## Hf8C4N3 (space group C2/m)
optB86b-vdW results
density of electronic states g(E) within roughly 0.4 eV on either side of the Fermi level: 0.246 states/eV per atom

## In4Pt3 (space group R-3m), In(Pt)^0 (next to 6 In and 2 Pt), 28-atom cell
MGGAC results
density of electronic states g(E) within roughly 0.4 eV on either side of the Fermi level: 0.395 states/eV per atom

## YbNi2 (space group Fd-3m)
HISS results
density of electronic states g(E) within roughly 0.4 eV on either side of the Fermi level: 0.341 states/eV per atom

## ZrTi3Co2Ni2Ge4 (space group Pm)
HISS results
density of electronic states g(E) within roughly 0.4 eV on either side of the Fermi level: 0.384 states/eV per atom
mixing energy relative to Zr2CoNiGe2 and Ti2CoNiGe2 in the Pmc21 structure: 15.88 meV/atom